compound & functional & interface energy [J/m²] \\
\hline
ErH2 on ZnO(10-10) & r2SCAN & -3.77 \\